First-principles data

scandium- and phosphorus-codoped HfO2, space group Pbcn (No. 60), cation-site fractions 9.38% Sc and 9.38% P, unstressed, disorder represented by a single Hf26Sc3P3O64 quasirandom cell | r2SCAN+rVV10 | volume per cation site 34.35 Å³
sphalerite-type Al0.67Sc0.33N with 2.08% Si occupancy of the cation sites and 2.08% C occupancy of the anion sites, unstressed, disorder represented by a single Al31Sc16SiCN47 quasirandom cell | r2SCAN+rVV10 | volume per cation site 23.25 Å³
strontium- and hafnium-codoped wurtzite AlN, with 25% and 25% of cation sites occupied, respectively, σ = 0, Al24Sr12Hf12N48 SQS (one configuration), lowest path found for P reversal of 48 f.u., no constraint on the path | r2SCAN+rVV10 | volume per cation site (at the transition state) 27.50 Å³ | c/a ratio (at the transition state) 1.556 | computed band gap (at the transition state) 1.7 eV
ZrO2 (polar orthorhombic Pca2₁) doped with Tb on 6.25% of the cation sublattice and charge-balanced by vacancies on 1.56% of O sites, zero stress, single Zr30Tb2O63 SQS, homogeneous polarization switching via the tetragonal phase | r2SCAN+rVV10 (remark: 4f levels left out) | volume per cation site (at the transition state) 34.36 Å³ | computed band gap (at the transition state) 4.2 eV
Ca-doped monoclinic ZrO2 (P21/c) with Ca on 6.25% of cation sites and charge-compensating vacancies on 3.12% of O sites, Zr30Ca2O62 SQS supercell, one configuration, matched to the polar phase's (001) plane at 0% biaxial strain, own lowest-energy orientation | r2SCAN+rVV10 | volume per cation site 35.16 Å³ | mean in-plane stress (positive if tensile) -1.9 GPa
zinc blende AlN with Li on 8.33% of the cation sites and Si on 16.7% of the cation sites, stress-free, one quasi-random Al36Si8Li4N48 cell | r2SCAN+rVV10 | volume per cation site 20.44 Å³
cubic zinc blende AlN with P replacing 8.33% of the anions, Al48P4N44 supercell, zero stress | r2SCAN+rVV10 | volume per cation site 22.04 Å³
B4 GaN with 4.17% As occupancy of the anion site, stress: 0, cell: Ga48N46As2, polarization switching: homogeneous, path: via layered hexagonal | r2SCAN+rVV10 | volume per cation site (at the transition state) 23.19 Å³ | c/a ratio (at the transition state) 1.460 | computed band gap (at the transition state) 1.6 eV
Li-Al co-doped h-BN-like ZnO (25% Li, 25% Al of cation sites), constrained to be planar, unstressed, disorder represented by a single Zn24Li12Al12O48 quasirandom cell | r2SCAN+rVV10 | volume per cation site 20.74 Å³ | c/a ratio 1.244
Hf0.5Zr0.5O2 (polar orthorhombic Pca2₁) doped with Ba on 3.12% of the cation sublattice and charge-balanced by vacancies on 1.56% of O sites, Zr16Hf15BaO63 SQS supercell, one configuration, matched to the polar phase's (001) plane at -3% biaxial strain, own lowest-energy orientation | r2SCAN+rVV10 | volume per cation site 33.30 Å³ | mean in-plane stress (positive if tensile) -4.6 GPa
polar orthorhombic (Pca21) Hf0.5Zr0.5O2 with Ge on 6.25% of the cation sites and Ti on 6.25% of the cation sites, stress-free, one quasi-random Hf14Zr14Ge2Ti2O64 cell, uniform polarization reversal with oxygen crossing the cation planes, through Pbcm | r2SCAN+rVV10 | volume per cation site (at the transition state) 32.09 Å³ | computed band gap (at the transition state) 3.6 eV
antipolar orthorhombic (Pbca) HfO2 with Sn on 6.25% of the cation sites, clamped to the polar phase's (001) plane at -2% biaxial strain, in its own lowest orientation, one quasi-random Hf30Sn2O64 cell | r2SCAN+rVV10 | volume per cation site 32.92 Å³ | mean in-plane stress (positive if tensile) 0.6 GPa
Hf0.5Zr0.5O2 (polar orthorhombic Pca2₁) doped with Sr on 3.12% of the cation sublattice and charge-balanced by vacancies on 1.56% of O sites, Zr16Hf15SrO63 SQS supercell, one configuration, matched to the polar phase's (001) plane at -3% biaxial strain, own lowest-energy orientation | r2SCAN+rVV10 | volume per cation site 33.22 Å³ | mean in-plane stress (positive if tensile) -4.9 GPa
wurtzite GaN with Be on 8.33% of the cation sites and Zr on 8.33% of the cation sites, stress-free, one quasi-random Ga40Be4Zr4N48 cell, lowest unconstrained path found for polarization reversal in 48 formula units | r2SCAN+rVV10 | volume per cation site (at the transition state) 23.17 Å³ | c/a ratio (at the transition state) 1.621 | computed band gap (at the transition state) 2.2 eV
(Si, C)-codoped rock-salt AlN with 8.33% of the cations replaced by Si and 8.33% of the anions by C, unstressed, disorder represented by a single Al44Si4C4N44 quasirandom cell | r2SCAN+rVV10 | volume per cation site 16.46 Å³
yttrium- and tungsten-codoped HfO2, space group Pbcn (No. 60), cation-site fractions 12.5% Y and 6.25% W, unstressed, disorder represented by a single Hf26Y4W2O64 quasirandom cell | r2SCAN+rVV10 | volume per cation site 36.91 Å³